## 6-atom Pd cluster on TiN(111) capped by 1 ML F occupying the N sites of the following layer, minimum-energy configuration found, non-reacted with the surface
RPBE results
remark: the same calculation in r2SCAN+rVV10 missed its lab check; rests on an intact structure that is metastable against reacting with the surface; this method wrongly makes the bulk metal magnetic; an idealized termination
energy per atom relative to the bulk metal: 1.45 eV

## Ni_2 cluster on α-cristobalite SiO$_{2}$(101) (2.4 OSiMe3/nm², 2.4 OH/nm²), minimum-energy configuration found, non-reacted with the surface
GGA-PBEsol results
remark: the same calculation in r2SCAN+rVV10 missed its lab check; an atom lies within the surface; rests on an intact structure that is metastable against reacting with the surface
energy per atom relative to the bulk metal: 3.20 eV
binding energy per atom against free atoms (positive if bound): 2.26 eV

## 4-atom Pd cluster on the bare ZrN(100) surface, minimum-energy configuration found, non-reacted with the surface
RPBE results
remark: the same calculation in r2SCAN+rVV10 missed its lab check; the program warned about an electronic state; this method wrongly makes the bulk metal magnetic; a cluster changed between flat and heaped in this method; the flat form isn't level
energy per atom relative to the bulk metal: 0.32 eV

## Co2 cluster adsorbed on the clean (001) surface of monoclinic WO$_{3}$, minimum-energy configuration found, non-reacted with the surface
GGA-PBEsol results
remark: the same calculation in r2SCAN+rVV10 missed its lab check; an atom lies within the surface
energy per atom relative to the bulk metal: 1.44 eV
binding energy per atom against free atoms (positive if bound): 4.38 eV

## adsorbed 6-atom Co cluster on the clean hexagonal La$_{2}$O$_{3}$ (0001) facet, minimum-energy configuration found, non-reacted with the surface
r2SCAN+rVV10 results
remark: this method missed its lab check; the reference is hcp Co, though this method puts fcc lower
energy per atom relative to the bulk metal: 1.72 eV

## a 3-atom Co cluster on bare monoclinic ZrO2(-111), lowest form found, unreacted with the surface
rev-vdW-DF2 results
remark: the same calculation in r2SCAN+rVV10 missed its lab check
energy per atom relative to the bulk metal: 2.08 eV
binding energy per atom against free atoms (positive if bound): 3.09 eV

## a 2-atom Cu cluster on bare IrO2(110), lowest form found, unreacted with the surface
RPBE results
remark: the same calculation in r2SCAN+rVV10 missed its lab check; the thin slab distorts
energy per atom relative to the bulk metal: 0.33 eV
binding energy per atom against free atoms (positive if bound): 2.70 eV

## 2-atom Pd cluster on the Ir(111) surface, minimum-energy configuration found, non-reacted with the surface
r2SCAN+rVV10 results
remark: this method missed its lab check; this method wrongly makes the bulk metal magnetic
energy per atom relative to the bulk metal: 0.34 eV